Calculated properties

monoclinic Cu2CdGeSSe3 in No. 8; LAK; calculated band gap 0.58 eV
InGaNSb in Pmn21; DFT-r2SCAN; unit-cell parameter a 3.878 Å; b-axis lattice constant 6.822 Å; unit-cell edge length c 6.414 Å; mass density 6.269 g/cm^3; ⟨dNN⟩ 2.179 Å
tetragonal SrPt2SiAl in No. 119, lattice fixed to that of SrPt2GaAl; DFT-HSE06; calculated band gap 0.00 eV
rhombohedral K2PbSeSO8 in No. 160; DFT-r2SCAN (remark: doubtful: the cell and its end members may not have kept one structure); mixing energy relative to K2PbS2O8 and K2PbSe2O8 in the R-3m structure 3.949 meV/atom
monoclinic Zr4Cu3PdAl4 intermetallic in No. 10; DFT-r2SCAN; mass density 6.465 g/cm^3; ⟨dNN⟩ 2.717 Å; unit-cell parameter a 5.205 Å; b-axis lattice constant 5.258 Å; unit-cell edge length c 7.225 Å; conventional unit-cell parameter β 90.08 °
cubic TiTaNbIr intermetallic in No. 216, -0.5% (001) biaxial strain; PET-MAD-S 1.6 (machine-learned potential); lowest ω_opt(Γ) (< 0 if imaginary) 127.6 cm⁻¹
monoclinic In2TeS4 in No. 12, -0.75% (001) biaxial strain; DFT (LDA); volume per atom 24.1 Å³ per atom
tetragonal Ti4WRu3 intermetallic in No. 139; DFT-r2SCAN; mass density 9.545 g/cm^3; ⟨dNN⟩ 2.671 Å; unit-cell parameter a 4.362 Å; unit-cell edge length c 12.41 Å; mean distance d_avg of the 8 nearest atoms from the Ti site 2.676 Å
cubic rubidium lithium yttrium fluoride (Rb2LiYF6) in No. 225; DFT-r2SCAN; volume per atom 15.4 Å³ per atom
Nb3Ir2NiZnAl2 in Amm2; DFT-PBEsol; bulk modulus K 210 GPa
tetragonal magnesium rhodium phosphide (Mg2Rh2P) in No. 127; DFT-HSE06; density of states N(E) averaged over approximately EF ± 0.2 eV 0.341 states/eV per atom
tetragonal CoRh2Pd intermetallic in No. 119; DFT-r2SCAN; lowest ω_opt(Γ) (< 0 if imaginary) 147.7 cm⁻¹
triclinic LaSeO3F in No. 2, [001] axis strained uniaxially by -1.5%; SevenNet-0 (machine-learned potential); volume per atom 19.7 Å³ per atom
cubic Au2TiAl intermetallic in No. 225, lattice fixed to that of Zr2TiAl; DFT-HSE06; lowest ω_opt(Γ) (< 0 if imaginary) 39.06 cm⁻¹
trigonal TaMo3Se7Te in No. 156; r2SCAN+D3(BJ); volume per atom 21.4 Å³ per atom
tetragonal dihafnium silicide in No. 140; DFT (LDA); density of states N(E) averaged over approximately EF ± 0.2 eV 0.415 states/eV per atom